r2SCAN ΔSCF run on β-Si₃N₄, O-O pair (O(N)–Oᵢ), charge -1, on the N site with 3 Si at 1.73 Å, atom: O with 2 Si at 1.64 Å, part of the defect (remark: such values missed their lab check) finished: O 1s binding energy minus that of oxygen substituting for nitrogen in charge state +1 = -2.77 eV, initial-state contribution to the O 1s core-level shift relative to substitutional O on the N site in charge state +1 = -3.10 eV, O 1s XPS shift due to final-state effects (referenced to oxygen substituting for nitrogen in the +1 charge state) = 0.33 eV
r2SCAN ΔSCF on HSE06 geometries run on amorphous Al2O3 on amorphous In3GaZn2O8, O atom (bonded to 1 H at 0.98 Å, 1 Zn at 2.13 Å and 2 In at 2.20 to 2.32 Å; bonded to the added H; 7.3 Å into the amorphous In3GaZn2O8 from the interface) at an O vacancy with added 2 H (charge +4; 5.7 Å into the amorphous In3GaZn2O8 from the interface) in a stack (remark: atoms' shifts narrowly missed their lab check; one small model of the interface; includes a wider rearrangement of the stack; the passivant doesn't stay bonded at the defect; the defect has rebonded away from its first site) finished: O 1s core-level shift relative to the same atom in the defect-free structure = 3.10 eV
LAK ΔSCF on r2SCAN geometries run on amorphous Al₂O₃ MIM capacitor with Ru(0001) electrodes, O atom (bonded to 3 Al at 1.74 to 1.85 Å; 3.5 Å into the amorphous Al2O3 from the electrode's outer plane) in a stack (remark: atoms' shifts narrowly missed their lab check; one small model of the interface; the stack has a lower, rebuilt form; the shift's zero is unsure by a few tenths of an eV) finished: O 1s core-level shift with respect to the mean binding energy in a-Al₂O₃ 3–5.5 Å from the metal = -0.03 eV
HSE06 ΔSCF run on nitrided SiO₂ on (001) silicon, O atom (bonded to 2 Si at 1.62 to 1.63 Å with an angle of 129°; 3.4 Å from the defect's centre; 2.0 Å into the amorphous SiO2 from the interface) at a Si dangling bond (backed by three Si) with added F (charge 0; 0.6 Å into the Si from the interface) in a stack (remark: atoms' shifts narrowly missed their lab check; one small model of the interface) finished: O 1s BE shift (reference: mean peak position inside the amorphous SiO₂, defect absent) = -0.27 eV
r2SCAN ΔSCF run on non-crystalline In–Ga–Zn oxide with [In]:[Ga]:[Zn] = 2:2:1, O atom (neighbours Ga at 1.93 Å (which has 6 O), In at 2.14 Å (6 O), In at 2.17 Å (5 O), In at 2.27 Å (6 O); 2.45 Å from the defect) at interstitial H (charge -1; as H on metal; nearest metals Zn at 1.9 Å, In at 1.9 Å, In at 2.1 Å, In at 3.2 Å and In at 3.3 Å) (remark: not checked against measurements; a learned potential made the glass; usually not the lowest form at this charge; without the cell's charged background, about 0.2 eV higher per unit of positive charge) finished: core-electron binding energy shift ΔCEBE of O 1s from the O mean in the defect-free film = -0.48 eV
HSE06 ΔSCF on r2SCAN geometries run on non-crystalline In–Ga–Zn oxide with [In]:[Ga]:[Zn] = 2:1:1, O atom (of a hydroxyl; neighbours Ga at 1.96 Å (which has 4 O), Ga at 2.20 Å (5 O), In at 2.37 Å (5 O); H at 0.976 Å; 0.98 Å from the defect) at interstitial H (charge -1; as a hydroxyl; nearest metals Ga at 2.5 Å, Ga at 2.6 Å, In at 2.8 Å, Ga at 3.1 Å and Ga at 3.1 Å) (remark: a learned potential made the glass; it may ionize in a larger cell; metals trap two of the electrons, and in HSE06 such forms are almost never as stable as charge +1; includes a lasting rearrangement of the glass; without the cell's charged background, about 0.2 eV higher per unit of positive charge) finished: core-electron binding energy shift ΔCEBE of O 1s from the O mean in the defect-free film = 1.47 eV
r2SCAN ΔSCF on HSE06 geometries run on nitrided SiO2 on the polar faces of 4H-SiC, O atom (bonded to 2 Si at 1.62 to 1.64 Å with an angle of 134°; 6.0 Å into the amorphous SiO2 from the interface at the C face (000-1) of 4H-SiC) in a stack (remark: atoms' shifts narrowly missed their lab check; one small model of the interface) finished: ΔBE(O 1s) vs. the amorphous SiO₂ interior mean = 0.12 eV
HSE06 ΔSCF on r2SCAN geometries run on amorphous Ga2O3, O atom (neighbours Ga at 1.78 Å (which has 4 O), Ga at 1.78 Å (4 O); 3.63 Å from the defect) at an O vacancy (charge 0; the missing O was bonded to 3 Ga; nearest metals Ga at 1.3 Å, Ga at 1.7 Å, Ga at 2.4 Å, Ga at 3.3 Å and Ga at 3.7 Å) (remark: not checked against measurements; a learned potential made the glass) finished: core-electron binding energy shift ΔCEBE of O 1s from the O mean in the defect-free film = -0.94 eV
r2SCAN ΔSCF run on non-crystalline In–Ga–Zn oxide with [In]:[Ga]:[Zn] = 5:1:3, O atom (neighbours Zn at 1.98 Å (which has 5 O), Zn at 2.06 Å (4 O), In at 2.13 Å (5 O), In at 2.17 Å (6 O)), defect-free, quenched sample 1 (remark: not checked against measurements; a learned potential made the glass) finished: core-electron binding energy shift ΔCEBE of O 1s from the O mean in the defect-free film = 0.41 eV
LAK ΔSCF on r2SCAN geometries run on amorphous In-Ga-Zn oxide (In:Ga:Zn = 2:3:1), O atom (neighbours Ga at 1.86 Å (which has 4 O), Ga at 2.04 Å (4 O), Zn at 2.13 Å (4 O), In at 2.20 Å (6 O); 2.71 Å from the defect) at an O vacancy holding two H (charge 0; as two H on metals; the missing O was bonded to 1 In and 2 Ga; nearest metals Ga at 1.8 Å, In at 2.1 Å, Ga at 2.5 Å, Zn at 3.3 Å and Ga at 3.4 Å) (remark: not checked against measurements; a learned potential made the glass) finished: core-electron binding energy shift ΔCEBE of O 1s from the O mean in the defect-free film = 0.05 eV
r2SCAN ΔSCF on HSE06 geometries run on monoclinic HfO₂(001) slab supported on non-crystalline SiO₂, O atom (bonded to 3 Hf at 2.07 to 2.10 Å; 2.8 Å from the defect's centre; 3.2 Å into the monoclinic HfO2 from the interface) at an O vacancy with added 2 H (charge 0; 1.2 Å into the monoclinic HfO2 from the interface) in a stack (remark: atoms' shifts narrowly missed their lab check; one small model of the interface) finished: O 1s core-level shift relative to the same atom in the defect-free structure = -0.07 eV
PBEsol ΔSCF on HSE06 geometries run on Hf₀.₅Zr₀.₅O₂/SiO₂ gate stack on Si(001), O atom (bonded to 2 Zr at 2.03 to 2.09 Å and 1 Hf at 2.12 Å; 4.1 Å into the amorphous Hf0.5Zr0.5O2 from the SiO2/Hf0.5Zr0.5O2 interface nearest the channel's upper face) in a stack (remark: atoms' shifts narrowly missed their lab check; one small model of the interface; a final state kept from drawing electrons into an empty level; includes this model's interface dipole) finished: shift in oxygen 1s binding energy from the average for atoms inside the amorphous SiO₂ layer atop the channel = -1.13 eV, initial-state O 1s CLS vs. the mean line inside a-SiO₂ on the upper channel face = 0.28 eV, core-hole screening component of the oxygen 1s XPS shift from the mean peak position inside the amorphous SiO₂ covering the channel's top face = -1.41 eV
r2SCAN ΔSCF run on amorphous indium gallium oxide with an atomic In:Ga ratio of 1:1, O atom (neighbours Ga at 1.83 Å (which has 4 O), Ga at 1.83 Å (4 O), In at 2.11 Å (6 O)), defect-free, quenched sample 1 (remark: not checked against measurements; a learned potential made the glass) finished: core-electron binding energy shift ΔCEBE of O 1s from the O mean in the defect-free film = 1.05 eV
HSE06 ΔSCF on r2SCAN geometries run on bixbyite Y₂O₃, Al substituting for Y, charge 0, on the Y site with 6 O at 2.25 to 2.33 Å, atom: O with 3 Y at 2.15 to 2.18 Å, 2.8 Å from the defect (remark: such values missed their lab check) finished: ΔEB(O 1s) relative to the perfect crystal = -0.54 eV
HSE06 ΔSCF on r2SCAN geometries run on amorphous InGaZnO₄ cooled from the melt at 270 K/ps, O atom (neighbours Ga at 1.86 Å (which has 4 O), Zn at 1.96 Å (5 O), In at 2.22 Å (6 O), In at 2.30 Å (5 O); 1.55 Å from the defect) at an O vacancy (charge +2; the missing O was bonded to 3 In and 1 Zn; nearest metals In at 1.8 Å, Zn at 2.2 Å, In at 2.4 Å, In at 2.6 Å and Zn at 3.3 Å) (remark: not checked against measurements; a learned potential made the glass; includes a lasting rearrangement of the glass; without the cell's charged background, about 0.2 eV higher per unit of positive charge) finished: core-electron binding energy shift ΔCEBE of O 1s from the O mean in the defect-free film = 0.90 eV
PBEsol ΔSCF on HSE06 geometries run on amorphous HfO2 on amorphous In3GaZn2O8, O atom (bonded to 1 Ga at 1.85 Å and 2 Hf at 2.00 to 2.15 Å; 0.4 Å into the amorphous HfO2 from the interface) in a stack (remark: atoms' shifts narrowly missed their lab check; one small model of the interface; includes this model's interface dipole) finished: ΔBE(O 1s) vs. the amorphous In₃GaZn₂O₈ interior mean = 0.48 eV, O 1s binding-energy shift in the initial-state approximation, referenced to the mean line inside the amorphous In₃GaZn₂O₈ layer = 0.14 eV, core-hole screening contribution to the O 1s shift with respect to the average line in the interior of the amorphous In₃GaZn₂O₈ = 0.34 eV